DFT results

[r²SCAN+rVV10] FeCoSi [P-3m1]: net magnetization = 1.00 Bohr magnetons per atom
[r²SCAN] Rh8IrAg3Zn12 [Cmmm]: net magnetization = 0.00 Bohr magnetons per atom
[r²SCAN] EuZn [No. 221]: net magnetization = 0.00 Bohr magnetons per atom
[r²SCAN] PdAl2S4 [No. 70]: net magnetization = 0.00 Bohr magnetons per atom
[r²SCAN+U] NiPdF4 [No. 119]: net magnetization = 0.00 Bohr magnetons per atom
[r²SCAN] Ca2TiF6 [Immm]: net magnetization = 0.22 Bohr magnetons per atom
[r²SCAN+rVV10] LiGeCl3 [P213]: net magnetization = 0.00 Bohr magnetons per atom
[r²SCAN+U] BaMnTc2O6 [No. 105]: net magnetization = 0.00 Bohr magnetons per atom
[r²SCAN+U+rVV10] V2OF2 [No. 15]: net magnetization = 0.00 Bohr magnetons per atom
[PBE] LaIr3 [R-3m]: net magnetization = 0.00 Bohr magnetons per atom
[PBE] Ba2CaSeO6 [Fm-3m]: net magnetization = 0.00 Bohr magnetons per atom
[r²SCAN] CsAuHg [No. 198]: net magnetization = 0.00 Bohr magnetons per atom